{"formula": "rhombohedral Cu3RhMg2", "sg": "R-3m", "case": "(11-23) surface plane", "xc": "DFT-r2SCAN", "work function [eV]": 4.1}
{"formula": "orthorhombic ZnNiTh2Ge2", "sg": "Pmm2", "xc": "DFT-r2SCAN", "bulk modulus [GPa]": 113}
{"formula": "monoclinic MgSr2TeO6", "sg": "C2/m", "xc": "r2SCAN+rVV10", "volume [Å³/atom]": 12}
{"formula": "orthorhombic Al6Mn", "xc": "DFT-r2SCAN", "volume [Å³/atom]": 15}